Calculated properties

According to r²SCAN+U, Mn1 O8 Ta2 Zn2 (space group C2/c, no. 15) has an electrons per atom (filled shells, O 2p) of 5.1 and a band centre from the valence band top (filled shells, O 2p) of -3.73 eV. At the r²SCAN+U level, O9 Sc2 Ti4 (space group Cc, no. 9) shows an electrons per atom (filled shells, Sc 3d) of 1.2, a band centre from the valence band top (filled shells, Sc 3d) of -5.37 eV, an electrons per atom (filled shells, Ti 3d) of 2.1, a band centre from the valence band top (filled shells, Ti 3d) of -3.42 eV, an electrons per atom (filled shells, O 2p) of 5.0 and a band centre from the valence band top (filled shells, O 2p) of -4.95 eV. At the r²SCAN+rVV10 level, Mn1 Te10 Ti5 (space group P-1, no. 2) shows an electrons per atom (filled shells, Te 5p) of 4.4 and a band centre from the Fermi level (filled shells, Te 5p) of -3.09 eV. At the r2SCAN level, KBeCmF6 (space group P2_1/m, no. 11) shows an electrons per atom (filled shells, F 2p) of 5.6 and a band centre from the valence band top (filled shells, F 2p) of -3.46 eV.